DFT results

Within MACE-MPA-0 (machine-learned potential), a neutral vacant Ru site (VRu) in rhombohedral SRO (SrRuO3) in R-3c (30-atom cell, from the pure elements) is found to have a ΔEf of 1.24 eV.
Within SevenNet-l3i5+D3(BJ) (machine-learned potential), a neutral vacant F site (VF) in hexagonal F2HLi in P63/mmc (32-atom cell, from the pure elements) is found to have a ΔEf of 6.27 eV.
Within r²SCAN, a neutral As antisite on the In site (AsIn) in monoclinic ordered In0.25Ga0.75As in Pm (32-atom cell, from the pure elements) is found to have a ΔEf of 1.97 eV.
Within PET-MAD-S 1.6 (machine-learned potential), a neutral vacant Ba site (VBa) in cubic ordered Ba0.5Sr0.5Al2 in F-43m (24-atom cell, from the pure elements) is found to have a ΔEf of 2.12 eV.
Within LDA, a neutral Si-on-Mo antisite in WMoGe2Si2 in P4/mmm (24-atom cell, from the pure elements) (remark: doubtful: it includes the strain energy of another functional's geometry) is found to have a ΔEf of 4.35 eV.
A neutral F interstitial (F_i) in monoclinic HIOPb in C2/m (32-atom cell, from the pure elements) was studied in optB88-vdW (remark: doubtful: it includes the strain energy of another functional's geometry), where its ΔEf equals -1.36 eV.
Within r²SCAN+rVV10, a neutral Al-on-Ti antisite in TiNiAl2 in P3m1 (36-atom cell, from the pure elements) is found to have a ΔEf of -0.50 eV.
Within HSE, a neutral V vacancy in a sheet of HfVS2Se2 (36-atom cell, from the pure elements) (remark: doubtful: it includes the strain energy of another functional's geometry) is found to have a ΔEf of 6.19 eV.
Within GGA-PBEsol, a neutral vacant Sr site (VSr) in orthorhombic CaMoN4Sr2 in Pmn21 (32-atom cell, from the pure elements) is found to have a ΔEf of 5.73 eV.
A neutral vacant Br site (VBr) (4-fold site) in orthorhombic Br4HgNa2 in Cmmm (28-atom cell, from the pure elements) was studied in r²SCAN, where its ΔEf equals 2.58 eV.
A neutral Ge antisite on the Sn site (GeSn) in monoclinic Ge3SeSnTe3 in Cm (48-atom cell, from the pure elements) was studied in PET-MAD-S 1.6 (machine-learned potential), where its ΔEf equals 0.42 eV.
A neutral vacant N site (VN) (next to 4 Y and 2 Zr) in rhombohedral N8Y5Zr3 in R-3m (32-atom cell, from the pure elements) was studied in SevenNet-0 (machine-learned potential), where its ΔEf equals 3.55 eV.